According to PBEsol, Cu substituting for Zn (site 2 of 2) in Ti12AgZn3 [P4/mmm] (1 in 6) has a density of states within about 0.4 eV of the Fermi level of 1.333 states/eV per atom.
According to PBEsol, a neutral vacant Ga site (site 2 of 3) in intermetallic Ca2Rh3NiGa4 [P-4m2, tetragonal] (30-atom cell, from the pure elements) has a formation energy of 2.1 eV.
According to HSE06, a Sb substitutional in 2H-metallic silver (5.56% Sb) has a density of states within about 0.4 eV of the Fermi level of 0.256 states/eV per atom.
According to r2SCAN+SOC, Pd8InGa2 [Immm] has a density of states within about 0.4 eV of the Fermi level of 0.376 states/eV per atom.